Crystal  Symmetry  Case  Theory  Remark  Result  expt.
SrCO3  R3m, rhombohedral  under uniaxial strain of -1.5% in the [0001] direction  BEEF-vdW  -  E_strained − E_unstrained 0.604 meV/atom; uniaxial stress (+ tensile, − compressive) -0.628 GPa  -
MgCd3SeTe3  P3m1, trigonal  -  HSEsol  -  volume 32.2 A^3/atom  -
Mg4S2SeTe  Cm, monoclinic  -  GGA-PBEsol  -  volume 20.2 A^3/atom  -
cesium potassium zinc antimonide Cs2K2ZnSb2  R-3m, rhombohedral  -  HSE06  without LO-TO splitting  highest optical phonon frequency at Γ 273 cm^-1  -
Zn2As2O7  C2/m, monoclinic  -  evGW0@r2SCAN  -  calculated Eg 5.06 eV  -
Ga2Se2S  Cm, monoclinic  (100)-plane biaxial strain: -4.5%  r2SCAN+D3(BJ)  -  E_strained − E_unstrained 46.12 meV/atom  -
barium cadmium oxide BaCdO2  P3121, trigonal  -  rSCAN  -  calculated Eg 2.10 eV  -
Mg2SeTe  I-42d  at 3 GPa  DD-RSH-CAM  -  calculated Eg 3.94 eV  -
Ca-Au-Cu compound CaAuCu  Imm2, orthorhombic  -  HSE06  -  volume 20.9 A^3/atom  -
zirconium chromium nitride ZrCrN  P4/nmm, tetragonal  -  r²SCAN  -  volume 12.1 A^3/atom  -
CdTe  C2  -  GGA-PBEsol  -  a-axis lattice constant 7.834 angstrom; b-axis length 4.526 angstrom; lattice parameter c 10.26 angstrom; ρ_calc 6.574 g cm⁻³; average distance from each atom to its closest neighbor 2.833 angstrom; Te–neighbour distance averaged over the 4 closest atoms 2.836 angstrom  CdTe (cubic, F-43m): density 5.87 g/cm³ (300 K)
Mg-Mo-Pt compound Mg2MoPt3  P4/mmm, tetragonal  -  HSE06  -  minimum optical phonon frequency ω_min at the Γ point (imaginary modes negative) 57.93 cm^-1  -
lanthanum nickel antimonide LaNiSb  P63/mmc, hexagonal  -  r2SCAN+rVV10  -  D(E) averaged from about 0.2 eV below to about 0.2 eV above EF 0.422 states/eV per atom  -
barium strontium telluride BaSr2Te3  P-3m1, trigonal  -  LDA (VWN)  -  calculated Eg 1.57 eV  -
gallium aluminum phosphide GaAl4P5  I-4, tetragonal  -  GFN1-xTB (tight binding)  -  GH 36.21 GPa; polycrystalline Young's modulus (Hill) 91.42 GPa; elastic stiffness coefficient c11 105.5 GPa; elastic stiffness coefficient c12 39.94 GPa; elastic stiffness coefficient c13 47.10 GPa; elastic stiffness coefficient c33 97.24 GPa  -
vanadium cobalt germanide VCoGe  P63/mmc, hexagonal  -2.4% biaxial (0001) strain at constant perpendicular cell length  r²SCAN  doubtful: the average over energy may be far from the value at the Fermi level itself, and can even change the other way  D(E) averaged from about 0.2 eV below to about 0.2 eV above EF 0.936 states/eV per atom  -